Calculated properties

A sheet of Janus SnSSe [P3m1] (2 layers) was studied in vdW-DF2 (remark: doubtful), where its ionization potential (IP) equals 6.51 eV.

The (100) facet of tetragonal LaPd₂Sb₂ [P4/nmm] (4.6 Å slab) was studied in r2SCAN, where its electron work function equals 4.34 eV.

Within vdW-DF-C09, Ge2SSe [Pmn21] (remark: doubtful: it includes the strain energy of another functional's geometry) is found to have a heat of formation of -0.42 eV per atom.

Within PBEsol, the neutral nitrogen interstitial in rhombohedral Y₃Pd₄ [R-3] (supercell of 28 atoms, under yttrium-rich conditions) is found to have a formation enthalpy of -0.53 eV.

monoclinic ordered Hf₀.₂₅Zr₀.₅Ti₀.₂₅Si [Pm] was studied in LAK (remark: doubtful: it includes the strain energy of another functional's geometry), where its heat of formation equals -0.80 eV per atom.

Within r2SCAN, the (100) facet of tetragonal ordered Mg₀.₂Cd₀.₈Se₀.₄Te₀.₆ [I-4m2] (4.5 Å slab) is found to have a theoretical band gap of 2.25 eV.

The (101) facet of tetragonal MoNi [P4/mmm] (8.6 Å slab) was studied in vdW-DF-cx (remark: doubtful: it includes the strain energy of another functional's geometry), where its γ_surf equals 2.86 J/m2.

The (001) facet of cubic PtGa [P2₁3] (9.9 Å slab) was studied in PBEsol, where its electron work function equals 4.70 eV.